First-principles data

- VNi3Te2Se2 (Cmm2, #35): r²SCAN local magnetic moment on V 0.49 μB, local magnetic moment on Te 0.04 μB, local magnetic moment on Se 0.04 μB
- Pd2Ni7Y3 (R-3m, #166): r²SCAN local magnetic moment on Pd 0.04 μB